Computed values

Sr15MgNb8O24N8 (Cm) by r2SCAN => formation energy -2.67 eV/atom
monoclinic Ag2InTe3 (Cc) by r2SCAN => volume 32.9 Å³/atom